Calculations on Eu₂TeF₂ (I4/mmm) with r²SCAN yield a n(Eu 5d) per atom summed over filled states of 1.0, a DOS-weighted average of E − E_VBM over occupied Eu 5d states of -5.66 eV, a n(Eu 4f) per atom summed over filled states of 7.0, a DOS-weighted average of E − E_VBM over occupied Eu 4f states of -0.14 eV, a n(Te 5s) per atom summed over filled states of 1.6 and a DOS-weighted average of E − E_VBM over occupied Te 5s states of -11.64 eV.
Calculations on C₈H₁₆N₆O₆S₂ (P1̄) with r2SCAN+rVV10 yield a n(N 2p) per atom summed over filled states of 4.2, a DOS-weighted average of E − E_VBM over occupied N 2p states of -4.71 eV, a n(S 3p) per atom summed over filled states of 1.5 and a DOS-weighted average of E − E_VBM over occupied S 3p states of -6.25 eV.
With r²SCAN, we obtain for Y₃Pt₂Si₄ (C2/m) a n(Y 4d) per atom summed over filled states of 2.0, a DOS-weighted average of E − E_F over occupied Y 4d states of -2.65 eV, a n(Pt 5d) per atom summed over filled states of 9.0, a DOS-weighted average of E − E_F over occupied Pt 5d states of -4.05 eV, a n(Si 3p) per atom summed over filled states of 3.0 and a DOS-weighted average of E − E_F over occupied Si 3p states of -3.36 eV.
Calculations on (NH₄)₂Ni(H₂P₂O₇)₂·2H₂O (P1̄) with r2SCAN+U+rVV10 yield a n(P 3p) per atom summed over filled states of 1.1, a DOS-weighted average of E − E_VBM over occupied P 3p states of -5.69 eV, a n(O 2p) per atom summed over filled states of 5.0 and a DOS-weighted average of E − E_VBM over occupied O 2p states of -3.36 eV.